{"formula": "Rh", "sg": "Fm-3m, No. 225", "case": "kink in the close-packed A ledge with a square microfacet on the (111) surface plane, calculated on vicinal (9 7 13) with 8.9 Å wide terraces and a kink–kink distance of 6.7 Å, no reconstruction", "xc": "PBEsol", "kink relaxation energy (unrelaxed minus relaxed) [meV]": 51, "broken-bond count per kink (kinked minus straight step, neighbour cut-off 3.20 Å)": 1}